r²SCAN predicts that Pd13S2 (P-1) has an average volume per atom of 15.4 Å^3/atom.

r²SCAN predicts that a dilute Bi impurity in Co<sub>21</sub>Sn<sub>2</sub>B<sub>6</sub> (#225) has an enthalpy of solution of Bi of 1.45 eV, a solution energy of Bi at the solubility limit of 1.45 eV and a Bi-induced volume change per dopant atom of 3.5 Å³.